Simulation summary

Na2CdSnS4 in I-4 by r2SCAN meta-GGA -> lattice constant a 6.447 Å, lattice constant c 10.29 Å, mass per unit volume 3.149 g/cm3, average nearest-neighbor distance ⟨dNN⟩ 2.514 Å, average bond length from S to its 4 closest atoms 2.625 Å
YHfCu4 in P4/mmm by r2SCAN meta-GGA -> lattice constant a 3.348 Å, lattice constant c 8.606 Å, mass per unit volume 8.976 g/cm3, average nearest-neighbor distance ⟨dNN⟩ 2.679 Å